TaVNbTe₆ (Cm) by revPBE (remark: doubtful: it includes the strain energy of another functional's geometry) → enthalpy of mixing ΔH_mix from the C2/m end members Ta₂NbTe₆ and V₂NbTe₆ 1.529 meV per atom